First-principles data

DFT-HSE06 predicts that N on O's site near the interface of amorphous Al2O3 on amorphous In3GaZn2O8 (0.1 Å into the amorphous In3GaZn2O8 from interface 1, at a site bonded to 1 Al + 1 Ga + 1 In) (remark: one site in one model; a metastable level; the glass itself may hold the carrier; this method missed its lab check) has a thermodynamic transition level ε(0/-1) relative to the valence band maximum of amorphous In3GaZn2O8 of 1.62 eV, an EC − Et (0/-1, a-In3GaZn2O8) of 0.64 eV, a thermodynamic transition level ε(0/-1) relative to the valence band maximum of amorphous Al2O3 of 1.45 eV and an EC − Et (0/-1, a-Al2O3) of 3.99 eV.
TASK gives substitutional N on an O site near the amorphous HfO2/amorphous In3GaZn2O8 interface (z = 6.4 Å into amorphous In3GaZn2O8, with z = 0 at interface 1) (remark: one site in one model; a metastable level in HSE06; the glass itself may hold the carrier; includes a wider rearrangement of the stack; its depth differs with its charge; the same calculation in HSE06 missed its lab check) a thermodynamic transition level ε(+4/+3) relative to the valence band maximum of amorphous In3GaZn2O8 of 0.07 eV.